substitutional W on Cu sites at the (101)[010] symmetric tilt grain boundary of θ-phase CuAl2, 1 solute atom per 0.92 nm² / GGA-PBEsol (remark: not checked against measurements; a lower structure of the clean boundary exists) / Rice-Wang change in the work of separation per solute atom (negative if embrittling) (solute at its most stable site on either fracture surface) 0.04 eV
interstitial F at the Σ9 (221)[1-10] STGB in NiAl (CsCl type), 1 solute atom per 0.74 nm² / r2SCAN meta-GGA (remark: not checked against measurements; the cut leaves faces that lie above the crystal's plain ones) / Rice-Wang change in the work of separation per solute atom (negative if embrittling) (solute left where the cleavage finds it) -1.85 eV / change in the work of separation per area (solute left where the cleavage finds it) -0.40 J/m² / free-surface segregation energy from an interstitial site in bulk NiAl (negative if bound) (solute left where the cleavage finds it) -4.12 eV